Computed values

When Cu₂SiTe₃ (Imm2, #44) (under 2 GPa pressure) is calculated with PBEsol, the bulk modulus is 71 GPa. We ran PBEsol on Co₅PbGe (P4/mmm, #123) and found that its bulk modulus is 178 GPa. When Na8Ba2Bi3Sb (Pm) is calculated with PET-MAD-S 1.6 (machine-learned potential), the bulk modulus is 20 GPa. We ran PET-OMat-S (machine-learned potential) on IrNi₅ (Cmmm, #65) and found that its bulk modulus is 214 GPa. When Ni₆CuAgIn₄ (I4/mmm, #139) (in the unit cell of Ni₆CuAgAl₄) is calculated with PET-OMat-S (machine-learned potential), the bulk modulus is 294 GPa. We ran SevenNet-0 (machine-learned potential) on ScCu5Au4 (C2/m) and found that its bulk modulus is 124 GPa. When PbGe₄SiN₈ (I4̄, #82) is calculated with r2SCAN, the bulk modulus is 189 GPa. When iridium oxide (Pa3̄, #205) is calculated with PET-MAD-S 1.6 (machine-learned potential), the bulk modulus is 275 GPa. When La2Ti2HfZrPt4 (C222) (on the lattice of La2Sc2HfZrPt4) is calculated with PBEsol, the bulk modulus is 105 GPa. When V6NiBi2 (P-62m) (on the lattice of Ti6NiBi2) is calculated with r2SCAN (remark: doubtful), the bulk modulus is 60 GPa. When MgIn₂Se₂S₂ (C2, #5) is calculated with PBEsol, the bulk modulus is 32 GPa. When Au₆NiBi (P4/mmm, #123) is calculated with HSE03, the bulk modulus is 121 GPa. We ran PET-OMat-S+D3(BJ) (machine-learned potential) on Rb₂CaMgSb₂ (P4̄m2, #115) and found that its bulk modulus is 22 GPa. We ran SevenNet-0 (machine-learned potential) on CsPH (P1, #1) (remark: doubtful: it relaxed to a cell whose proportions differ from the given one's by over 8%) and found that its bulk modulus is 9 GPa. When Hf6ZrTiN2 (P4/mmm) is calculated with SevenNet-l3i5 (machine-learned potential), the bulk modulus is 123 GPa. When Mg4GaIn5 (P4/mmm) is calculated with SevenNet-0 (machine-learned potential), the bulk modulus is 40 GPa.